Computed values

compound & space group & case & functional & remark & result \\
\hline
WMnFeAl & F-43m & neutral Al vacancy, 32-atom cell & DFT-r2SCAN & - & mean outward shift of the defect site's first shell of neighbours -0.051 Å; largest shift of a host atom 0.071 Å \\
Nb2IrRh & P4/mmm & Ni substituting for Rh, 12.5% Ni & DFT-r2SCAN & - & lattice constant a 4.027 Å; lattice constant c 3.860 Å; mean distance from the doped site to its 12 nearest neighbours 2.785 Å; change in volume per atom -0.585 % \\
Ga1 In1 O6 W1 (100) surface & P4̄2₁m & 4.7 Å film & mBEEF & - & electron affinity 5.35 eV \\
ordered AlAs₀.₈₇₅Sb₀.₁₂₅ & Cm & neutral vacant arsenic site (Va_As) (site 1 of 7), 48-atom cell, from the pure elements & LAK & doubtful: it includes the strain energy of another functional's geometry & defect formation energy 4.32 eV \\
Ge1 Hf2 Nb1 Si2 Zr3 & Amm2 & - & r2SCAN+rVV10 & doubtful: it includes the strain energy of another functional's geometry & energy of formation -0.66 eV/atom \\
Cs1 La1 Te2 & P6₃/mmc & - & DFT-PBEsol & - & calculated widest gap near the Fermi level 1.587 eV; calculated gap between filled and empty levels 1.587 eV \\
Ag12 Au3 In1 & Fmm2 & - & DFT-HSE06 & - & calculated band gap 0.00 eV \\
Te2 Y1 & - & (100)-oriented slab, about 11 Å thick, with S for the outermost Te & BEEF-vdW & - & work function 5.96 eV \\